Calculated properties

Crystal & Theory & Eckart tunneling coefficient of the highest-lying transition state at 100 °C & Eckart tunneling coefficient of the highest-lying transition state at 200 °C & Eckart tunneling coefficient of the highest-lying transition state at 300 °C & Eckart tunneling coefficient of the highest-lying transition state at 400 °C \\
\hline
gas-phase proton-transfer reaction PtCl2(CO)2 + CH3OH → Pt(CH3O)Cl(CO)2 + HCl & ωB97M-V//ωB97X-D3(BJ) & 1 & 1 & 1 & 1 \\